Computed values

Crystal & Space group & Case & Theory & Remark & Result & expt. \\
\hline
ZrSi2C3 & Imm2 & -3% uniaxial strain along [010] & sX-LDA & - & calculated Eg 0.92 eV & - \\
FeAuF6 & R-3 & - & DFT (r2SCAN) & without LO-TO splitting & ω_max(Γ) 513 cm-1 & - \\
Ge1 Si1 & P6_3mc & -0.5% (10-10) biaxial strain & hybrid DFT (HSE06) & - & calculated Eg 1.00 eV & Si0.5Ge0.5 (alloy, amorphous): optical gap = 1.43 eV (film, hydrogenated a-Si,Ge:H, about 50 at.% Ge, magnetron sputtered, Tauc plot) \\
B1 Ga1 In1 Sb3 & Cm & - & PET-MAD-S 1.6 (machine-learned potential) & - & bulk modulus B 57 GPa & - \\
Ca3N2 (calcium nitride) & R-3c & - & optB88-vdW & - & calculated smallest valence-to-conduction band gap at the same k-point 1.038 eV & Ca3N2 (α, anti-bixbyite, Ia-3): band gap = 1.55 eV \\
S2 Se4 Te1 Zn7 & Cm & - & r²SCAN+D3(BJ)-ATM & - & formation enthalpy -0.83 eV atom⁻¹ & - \\
AlAsO4 (aluminum arsenate) & F-43m & - & SCAN & doubtful & mh* (harmonic average over directions) 1.780 m_0 & - \\
Mo3 S2 Se3 Te1 & P1 & - & r²SCAN+rVV10 & - & softest optical mode frequency at q = 0 (negative if unstable) 55.17 cm-1 & - \\
HfZrCo2Zn & Imm2 & - & DFT (r2SCAN) & - & cell parameter a 4.041 Å; unit cell dimension b 5.178 Å; lattice constant c 7.364 Å; ρ 9.762 g/cm³; mean nearest-neighbour (NN) spacing 2.455 Å; shortest bond length from Hf to its first coordination sphere 2.604 Å & - \\
Al3 B1 P3 Sb1 & Pmm2 & fixed Al3BP3As cell & DFT (r2SCAN) & - & DOS within ~0.4 eV of EF 0.070 states/eV per atom & - \\
Al3 As1 Ga1 N3 & P3m1 & fixed GaAl3N3Sb cell & BEEF-vdW & - & DOS within ~0.2 eV of EF 0.165 states/eV per atom & - \\
Mg3 O8 Zn5 & P3m1 & - & SOGGA & - & formation enthalpy -1.87 eV atom⁻¹ & - \\
Co1 Rh3 & Pm-3m & - & hybrid DFT (HSE06) & - & formation enthalpy -0.10 eV atom⁻¹ & - \\
Al4 Ru2 Sc3 Ti3 & I4/mmm & - & PET-MAD-S 1.6 (machine-learned potential) & without LO-TO splitting & ω_max(Γ) 341 cm-1 & - \\
Al2 As2 Cs2 S1 & C2/m & at 8 gigapascals & B3LYP & without LO-TO splitting & ω_max(Γ) 477 cm-1 & - \\
Al2 Ba1 Se6 Si1 & P1 & +1.2% (010) biaxial strain & MACE-MPA-0 (machine-learned potential) & - & softest optical mode frequency at q = 0 (negative if unstable) 37.16 cm-1 & - \\